Simulation summary

optB88-vdW gives a Ba$_{9}$Ga$_{4}$(110) slab (I4/m, #87) (9.4 Å slab) (remark: doubtful: it includes the strain energy of another functional's geometry) an E$_{surf}$ of 0.57 J/m².
HSE12s+SOC gives the (010) surface of Al2B2N3As (Cm) (6.6 Å film) a calculated lowest direct band-gap energy E$_{dir}$ of 1.734 eV.
HSE12s predicts that rhodium incorporated on the cobalt sublattice in CoScSn$_{4}$ (Fmmm, #69) (sublattice concentration 1/4) has a mean density of states in a window of roughly ±0.4 eV centred on E$_{F}$ of 0.365 states/eV per atom.
PBEsol predicts that a C$_{6}$NbSc$_{3}$Ta$_{2}$(010) slab (C2/m, #12) (14.3 Å slab) has a mean density of states in a window of roughly ±0.2 eV centred on E$_{F}$ of 0.248 states/eV per atom.
LAK gives N substituting for O (6-fold site) in Rb2LaNb2O7Cl (P4/mmm) (14.3% N) (remark: doubtful: differences from other cells or methods may come from unequal k-meshes, smearings or other settings) a largest local spin magnetic moment μ$_{spin}$ of 0.621 μ_B.
PBEsol gives an AgAl$_{2}$PtTi$_{2}$(11$\bar{2}$0) slab (P$\bar{6}$m2, #187) (8.8 Å slab) a calculated E$_{g}$ of 0.00 eV.
r²SCAN+D3(BJ) predicts that the neutral silver vacancy in Ag$_{2}$S$_{2}$Sr (I4$_{1}$/amd, #141) (relative to the pure elements, supercell of 30 atoms) has a formation energy E$_{f}$ of 1.22 eV.
PBEsol predicts that a MoO$_{6}$TiV(100) slab (P4$_{2}$nm, #102) (7.0 Å slab) has a net spin moment of 0.02 Bohr magnetons per atom.
SG4 predicts that the (110) surface of Pt5Ag4 (I4/mmm) (12.0 Å film) has a mean density of states in a window of roughly ±0.2 eV centred on E$_{F}$ of 0.882 states/eV per atom.
r2SCAN gives a NiPdSn$_{4}$(010) slab (P2$_{1}$/c, #14) (10.4 Å slab) (remark: doubtful: the cells may differ in a second way, such as a distortion that only some of them made, so their differences needn't come from the stated change) a mean density of states in a window of roughly ±0.2 eV centred on E$_{F}$ of 0.362 states/eV per atom.
r2SCAN gives ScGe (C2/c) a cell length a of 4.012 angstrom, a unit cell dimension b of 10.09 angstrom and a c-axis lattice parameter of 3.767 angstrom.
PBEsol gives neutral antisite lanthanum on the scandium sublattice in LaNiP$_{2}$Sc (P6$_{3}$mc, #186) (supercell of 30 atoms) (remark: doubtful: the average over energy may be far from the value at the Fermi level itself, and can even change the other way) a mean density of states in a window of roughly ±0.4 eV centred on E$_{F}$ of 0.256 states/eV per atom.
MACE-MPA-0 (machine-learned potential) gives MgAuP (P3m1) a K$_{0}$ of 71 GPa.
PBEsol+DMFT predicts that neutral antisite magnesium on the cobalt sublattice in CoMg$_{2}$RuSb$_{2}$ (C2/c, #15) (supercell of 24 atoms) has a largest long-lived d-shell local moment in the paramagnetic state of 0.363 μ_B and a largest instantaneous d-shell magnetic moment of 1.390 μ_B.
PBEsol+SOC gives ferrous pyrophosphate (Fe$_{2}$P$_{2}$O$_{7}$) (C2/m, #12) a net spin moment of 0.73 Bohr magnetons per atom.
HSE06 predicts that neutral antisite gold on the calcium sublattice (next to 2 Au and 14 Zn) in Au$_{2}$Ca$_{3}$Zn$_{9}$ (C2/m, #12) (supercell of 28 atoms) has a mean density of states in a window of roughly ±0.4 eV centred on E$_{F}$ of 0.314 states/eV per atom.
r²SCAN+rVV10 predicts that C$_{3}$CrTaZr (Imm2, #44) has a net spin moment of 0.42 Bohr magnetons per atom.
PBEsol gives the (001) surface of K2MgH4 (I4/mmm) (20.1 Å film) (remark: doubtful: the cell may not be fully relaxed) an E$_{surf}$ of 0.14 J/m².
HSE06 predicts that Li substituting for Ge in beta-Ge3N4 (P63/m) (1 in 18) has a calculated max. energy gap near E$_{F}$ of 1.518 eV, a calculated occupied-unoccupied gap of 1.108 eV, a total spin moment per cell of 3 μ_B and a largest local spin magnetic moment μ$_{spin}$ of 0.651 μ_B.
PBEsol gives chlorine incorporated on the selenium sublattice (site 2 of 2) in CdCu$_{2}$SSe$_{3}$Sn (Cm, #8) (sublattice concentration 1/12) (remark: doubtful: the moment doesn't fit the electron count, so bands are partly filled on this k-mesh) a total spin moment per cell of 0.879 μ_B and a largest local spin magnetic moment μ$_{spin}$ of 0.103 μ_B.
PBEsol+DMFT predicts that neutral antisite gallium on the platinum sublattice (site 1 of 3) in Ca$_{2}$Ga$_{3}$MnPt$_{4}$ (P$\bar{4}$m2, #115) (supercell of 30 atoms) has a largest long-lived d-shell local moment in the paramagnetic state of 3.840 μ_B and a largest instantaneous d-shell magnetic moment of 3.942 μ_B.
SCAN gives neutral antisite potassium on the cesium sublattice in Cs$_{2}$H$_{6}$IrK (Fm$\bar{3}$m, #225) (relative to the pure elements, supercell of 40 atoms) (remark: doubtful: it includes the strain energy of another functional's geometry) a formation energy E$_{f}$ of 0.05 eV.
HSE06 gives AgCa$_{2}$Cu$_{2}$ (C2/c, #15) (remark: doubtful: it includes the strain energy of another functional's geometry) a formation energy per atom of -0.15 eV atom⁻¹.
r2SCAN gives magnesium incorporated on the manganese sublattice in Fe$_{2}$MnTi$_{3}$ (P4/mmm, #123) (sublattice concentration 1/4) (remark: doubtful) a cell length a of 3.027 angstrom, a c-axis lattice parameter of 9.290 angstrom, an average of the 8 shortest interatomic distances from the doping site of 2.776 angstrom and a change in average atomic volume of 9.745 %.
B3PW91 gives a neutral Cs-on-K antisite in Cs2K2CdP2 (R-3m) (49-atom cell) a calculated max. energy gap near E$_{F}$ of 1.818 eV and a calculated occupied-unoccupied gap of 1.818 eV.
optB88-vdW predicts that germanium incorporated on the antimony sublattice (site 3 of 3) in As$_{2}$Ga$_{7}$Sb$_{5}$ (I$\bar{4}$m2, #119) (sublattice concentration 1/10) (remark: doubtful: it includes the strain energy of another functional's geometry) has a substitution energy of 0.47 eV.
MS2 predicts that BaRb$_{2}$Se$_{4}$Sn$_{2}$ (C2/m, #12) (remark: doubtful: it includes the strain energy of another functional's geometry) has a formation energy per atom of -1.12 eV atom⁻¹.
LDA predicts that a MoNiTi$_{2}$(110) slab (P4/mmm, #123) (4.4 Å slab) has a mean density of states in a window of roughly ±0.2 eV centred on E$_{F}$ of 1.205 states/eV per atom.
PBEsol gives neutral antisite iron on the carbon sublattice in CFe$_{2}$Ge$_{2}$ScY (Cm, #8) (supercell of 28 atoms) a mean density of states in a window of roughly ±0.4 eV centred on E$_{F}$ of 0.622 states/eV per atom.
v2-sregTM gives a thin (10$\bar{1}$0)-oriented layer of AuCa$_{6}$Sb$_{2}$ (roughly 14 angstroms thick, using the ordered phase's crystallographic axes) a mean density of states in a window of roughly ±0.2 eV centred on E$_{F}$ of 0.343 states/eV per atom.
MACE-MPA-0 (machine-learned potential) gives neutral antisite strontium on the calcium sublattice in CaPtSr (F$\bar{4}$3m, #216) (relative to the pure elements, supercell of 48 atoms) a formation energy E$_{f}$ of 0.08 eV.
r2SCAN gives Ba$_{5}$SSe$_{3}$Te (Cm, #8) an orientationally averaged effective hole mass (harmonic average) of 0.543 m₀ and a formation energy referenced to the I4/m phases of Ba$_{5}$Se$_{4}$Te and Ba$_{5}$S$_{4}$Te of 2.639 meV atom⁻¹.